DFT results

SiO2(101) (α-cristobalite, 4.9 OCH3 nm⁻²), Hf atom (bonded to 4 Cl, and to 2 O of the surface) of intact adsorbed HfCl4, areal coverage of 0.61 per square nanometer; r²SCAN ΔSCF on r²SCAN+rVV10 geometries (remark: not checked against measurements; less sure for a transition metal in a compound); core-level Hf 4f7/2 binding-energy shift (relative to Hf bonded to 4 Cl in gaseous HfCl4): -2.24 eV; initial-state part of the Hf 4f7/2 shift (relative to Hf bonded to 4 Cl in gaseous HfCl4): -1.39 eV; final-state (screening) part of the Hf 4f7/2 shift (relative to Hf bonded to 4 Cl in gaseous HfCl4): -0.85 eV
monoclinic HfO2 (space group P21/c), B on Hf's site, charge +3, B relaxed off the site, like an interstitial beside a vacancy; DFT-HSE06; distance from B to O (the 4th nearest O among the neighbors of B and of its starting site): 1.95 Å; stretching force constant between B and O (the 4th nearest O among the neighbors of B and of its starting site): -3.3 eV/Å²; distance from B to O (the 5th nearest O among the neighbors of B and of its starting site): 2.70 Å; stretching force constant between B and O (the 5th nearest O among the neighbors of B and of its starting site): 0.0 eV/Å²; distance from B to O (the 6th nearest O among the neighbors of B and of its starting site): 2.81 Å; stretching force constant between B and O (the 6th nearest O among the neighbors of B and of its starting site): -0.4 eV/Å²